With r²SCAN+rVV10, we obtain for a (100)-oriented surface of tin(II) sulfate (SnSO₄) [Pnma] (remark: about 1.7 eV less on a face of like energy; the crystal distorts in a learned potential) a semilocal electron affinity of 3.79 eV and a semilocal ionisation energy of 8.25 eV. With r²SCAN+rVV10, we obtain for a (011̄1)-oriented surface of lutetium oxysulphide (Lu₂O₂S) [P3̄m1] a semilocal electron affinity of 2.28 eV and a semilocal ionisation energy of 5.72 eV. With r²SCAN+rVV10, we obtain for the (001) surface of BaTi4O9 [Pmmn] a semilocal electron affinity of 4.35 eV and a semilocal ionisation energy of 7.59 eV. Calculations on the (10-2) surface of LaGeS3 [P21/c] with r²SCAN+rVV10 (remark: about 0.9 eV more on a face of like energy) yield a semilocal electron affinity of 2.95 eV and a semilocal ionisation energy of 5.20 eV. Calculations on the (100) Li₂BaSnSe₄ surface [Ama2] with r²SCAN+rVV10 yield a semilocal electron affinity of 2.39 eV and a semilocal ionisation energy of 4.67 eV. Calculations on a (111̄)-oriented surface of Nd₂O₂(O₂) [C2/m] with DFT (r2SCAN) (remark: 4f levels left out) yield a semilocal electron affinity of 1.56 eV and a semilocal ionisation energy of 5.54 eV. With r²SCAN+rVV10, we obtain for the (010) CuCdAlTe₃ surface [Cm] a semilocal electron affinity of 3.81 eV and a semilocal ionisation energy of 4.79 eV. Calculations on the (011) Ca₂P₂Se₆ surface [P2₁/c] with r²SCAN+rVV10 (remark: about 0.4 eV more on a face of like energy) yield a semilocal electron affinity of 3.16 eV and a semilocal ionisation energy of 5.72 eV. Calculations on the (100) RhTaO₄ surface [I4₁md] with r²SCAN+rVV10 yield a semilocal electron affinity of 5.12 eV and a semilocal ionisation energy of 6.45 eV. Calculations on the (100) surface of GeSeS [P21/c] with r²SCAN+rVV10 yield a semilocal electron affinity of 4.24 eV and a semilocal ionisation energy of 6.20 eV. Calculations on the (110) chalcopyrite lithium gallium ditelluride surface with r²SCAN+rVV10 yield a semilocal electron affinity of 3.66 eV and a semilocal ionisation energy of 5.61 eV. Calculations on the (110) ordered In₀.₈₇₅Ga₀.₁₂₅Sb surface [F4̄3m] with r²SCAN+rVV10 yield a semilocal electron affinity of 4.51 eV and a semilocal ionisation energy of 4.67 eV.